Simulation summary

CrMgF₆ in R3̄, #148, reaction: release_F2
functional: the RPA on a reaction (on r2SCAN's orbitals)
energy to give off F2 by the RPA: 1.53 eV per molecule